Computed values

MgCaS2 in R-3m by r2SCAN => bulk modulus K 70 GPa
Al2MnNiO6 in R3 by r²SCAN+U => bulk modulus K 236 GPa
Mg6YbDy in P4/mmm by r2SCAN => bulk modulus K 39 GPa
LiNaKAs in Pmn2_1 by r2SCAN => bulk modulus K 18 GPa
Ti2NbCN2 in R3m by r2SCAN => bulk modulus K 297 GPa
triclinic V2NiO6 by r²SCAN+U => bulk modulus K 108 GPa
Re4W5Ti in R-3m by r2SCAN => bulk modulus K 326 GPa
AlN in Pmn21 by r2SCAN => bulk modulus K 202 GPa [expt.: AlN (P63mc): bulk modulus 200 GPa]
ordered Mg0.25Zn0.75 in Pm-3m by PBEsol => bulk modulus K 69 GPa
Mg13GeO12 in R-3m by r2SCAN => bulk modulus K 148 GPa
Ga2AuIr8Ta9Si7 in I-4m2 by r2SCAN => bulk modulus K 217 GPa
Co2W in I4/mmm by r2SCAN => bulk modulus K 255 GPa
Al3BS6 in Pc by r2SCAN => bulk modulus K 44 GPa
TiHf3Pb4O12 in Pc by r2SCAN => bulk modulus K 100 GPa
Cd8Mg2Sb3As17 in C2 by r²SCAN+rVV10 => bulk modulus K 44 GPa
AlY2Ge2 in P4/mbm by r2SCAN => bulk modulus K 82 GPa